First-principles data

Formula & Space group & System & Method & RPBE E_ads(H2O, molecular) [eV] \\
\hline
Sc2GeSe & R-3m & (10-14)-oriented surface & RPBE & -0.58 \\
NiRh3Zn4 & P4/mmm & (110)-oriented surface & RPBE & -0.09 \\